Calculated properties

thermal atomic layer deposition of iridium on Ir(211) from alternating pulses of Ir(hfac)(CO)2 and H2O, doses: 10 Pa for 2 s then 100 Pa for 10 s, with 5 s purges, hfac: hexafluoroacetylacetonate
functional: a mean-field microkinetic model on rev-vdW-DF2 (worse than guessing on published processes)
remark: this model missed its lab check; every site acts as a step edge in the model; the precursor already loosens a ligand as it lands; the model has no sink for the precursor's carbon, so any that stays limits growth; no growth of Ir, with solid C favoured; that may be false, as this functional puts deposition too far uphill; not yet steady
net Ir gain per ALD cycle at a substrate temperature of 100 °C: 0.016 atoms/nm²